Calculated properties

B2GP-PLYP-D3(BJ)//ωB97X-D3(BJ) run on gaseous In(iPr-fmd)2, name: bis(N,N'-diisopropylformamidinato)indium (remark: not checked against measurements) finished: vertical ionization energy = 6.22 eV, adiabatic ionization energy = 4.88 eV, vertical electron affinity = 0.88 eV, adiabatic electron affinity (the anion is rearranged) = 1.94 eV, anion vertical detachment energy (the anion is rearranged) = 3.02 eV
B2GP-PLYP-D3(BJ)//ωB97X-D3(BJ) run on gaseous RuCl2(CO), name: carbonyldichlororuthenium (remark: not checked against measurements) finished: vertical ionization energy = 9.43 eV, vertical electron affinity = 3.17 eV, adiabatic electron affinity = 3.38 eV, anion vertical detachment energy = 3.47 eV
r²SCAN-D4//ωB97X-D3(BJ) run on gaseous GeCl(OMe), name: chloro(methoxo)germanium (remark: not checked against measurements) finished: vertical ionization energy = 10.09 eV, adiabatic ionization energy = 9.46 eV, vertical electron affinity = 0.53 eV, adiabatic electron affinity = 0.88 eV, anion vertical detachment energy = 1.30 eV
ωB97M-V//ωB97X-D3(BJ) run on gaseous iPrNH2, name: isopropylamine finished: vertical ionization energy = 9.39 eV, adiabatic ionization energy = 8.62 eV
B2GP-PLYP-D3(BJ)//ωB97X-D3(BJ) run on gaseous Mo(C2H4)(CO)5, name: pentacarbonyl(ethylene)molybdenum (remark: not checked against measurements) finished: vertical ionization energy = 8.17 eV, adiabatic ionization energy = 7.97 eV, adiabatic electron affinity (the anion is in loosely held pieces) = 0.77 eV, anion vertical detachment energy (the anion is in loosely held pieces) = 2.06 eV
CCSD(T)//ωB97X-D3(BJ) run on gaseous CoH(CO)3, name: tricarbonylhydridocobalt (remark: not checked against measurements; a large triples correction) finished: vertical ionization energy = 7.96 eV, adiabatic ionization energy = 7.82 eV
ωB97M-V//ωB97X-D3(BJ) run on gaseous HCl, name: hydrogen chloride finished: vertical ionization energy = 12.68 eV
PBE0-D3(BJ)//ωB97X-D3(BJ) run on gaseous Mo(O)MeCl, name: chloro(methyl)oxomolybdenum (remark: not checked against measurements) finished: vertical ionization energy = 9.20 eV, adiabatic ionization energy = 8.38 eV, vertical electron affinity = 1.32 eV, adiabatic electron affinity = 1.41 eV, anion vertical detachment energy = 1.47 eV
ωB97M-V//ωB97X-D3(BJ) run on gaseous CH2FCN, name: fluoroacetonitrile (remark: unsure, as CCSD(T) disagrees) finished: vertical ionization energy = 12.71 eV
ωB97M-V//ωB97X-D3(BJ) run on gaseous SiF2(NHtBu), name: (tert-butylamido)difluorosilicon (remark: not checked against measurements) finished: vertical ionization energy = 8.19 eV, adiabatic ionization energy = 6.92 eV, vertical electron affinity = 0.96 eV, adiabatic electron affinity = 1.86 eV, anion vertical detachment energy = 2.64 eV
PBE0-D3(BJ)//ωB97X-D3(BJ) run on gaseous HfF4(PH3), name: tetrafluoro(phosphine)hafnium (remark: not checked against measurements) finished: vertical ionization energy = 11.45 eV, adiabatic ionization energy (the cation is in loosely held pieces) = 9.67 eV, adiabatic electron affinity = 0.34 eV, anion vertical detachment energy = 1.44 eV
r²SCAN-D4//ωB97X-D3(BJ) run on gaseous TaF5(NH3), name: amminepentafluorotantalum (remark: not checked against measurements) finished: vertical ionization energy = 12.56 eV, adiabatic ionization energy (the cation is in loosely held pieces) = 10.49 eV, adiabatic electron affinity = 0.20 eV, anion vertical detachment energy = 1.02 eV
B2GP-PLYP-D3(BJ)//ωB97X-D3(BJ) run on gaseous SnCl4(NCMe), name: (acetonitrile)tetrachlorotin (remark: not checked against measurements) finished: vertical ionization energy = 10.95 eV, adiabatic ionization energy = 9.75 eV, vertical electron affinity = 0.83 eV, adiabatic electron affinity (the anion is in loosely held pieces) = 2.60 eV, anion vertical detachment energy (the anion is in loosely held pieces) = 4.12 eV
PBE0-D3(BJ)//ωB97X-D3(BJ) run on gaseous GaEt2Cl, name: chlorodiethylgallium finished: vertical ionization energy = 9.14 eV
ωB97M-V//ωB97X-D3(BJ) run on gaseous ReO2Cl2, name: dichlorodioxorhenium (remark: not checked against measurements; unsure, as CCSD(T) disagrees) finished: vertical ionization energy = 9.54 eV
ωB97M-V//ωB97X-D3(BJ) run on gaseous Si(NEt2)(OMe)3, name: (diethylamino)trimethoxysilane (remark: not checked against measurements) finished: vertical ionization energy = 8.25 eV, adiabatic ionization energy = 7.54 eV